crystal, symmetry, system, theory, ionization energy [eV]
SnCdAsP (110), I2₁2₁2₁, "CdSnP₂-terminated, with CdSnAs₂ beneath, from the bulk band edges", HSE06 hybrid DFT, 5.4